DFT (PBEsol) run on TlU2Se6 (Immm, #71), +1.2% biaxial strain in the (001) plane finished: largest U–ligand distance in the first coordination shell = 2.922 angstrom, out-of-plane strain normal to (001) = -1.123 %
DFT (PBEsol) run on UGe2 (uranium digermanide) (Cmmm, #65), +1.5% biaxial strain in the (100) plane finished: largest U–ligand distance in the first coordination shell = 3.441 angstrom, out-of-plane strain normal to (100) = -1.189 %
DFT (PBEsol) run on U3O8 (Cmmm), +0.75% biaxial strain in the (010) plane finished: largest U–ligand distance in the first coordination shell = 2.329 angstrom, out-of-plane strain normal to (010) = -0.425 %
DFT (PBEsol) run on Fe4USi4 (I4/m, #87), +3.6% biaxial strain in the (001) plane (remark: not the ground state; doubtful) finished: largest U–ligand distance in the first coordination shell = 3.221 angstrom